{"compound": "gaseous C6H5Br", "system": "name: bromobenzene", "method": "ωB97X-D3(BJ)", "r(C–Br) [Å]": 1.891, "bond length d_C–C [Å]": 1.387, "r(C–H) [Å]": 1.083}